Formula & System & Method & Intrinsic atomic orbital partial charge on vanadium [e] & Intrinsic atomic orbital charge on the ammonia ligand [e] & Mean IAO partial charge on the H₂O ligands [e] & q_IAO(most positive H) [e] & Spin population on V \\
\hline
[V(NH3)(H2O)5]²⁺(aq) & octahedral coordination, spin quartet & ωB97M-V/SMD//B3LYP-D4 with no outer waters & 1.15 & 0.18 & 0.13 & 0.434 & 2.96 \\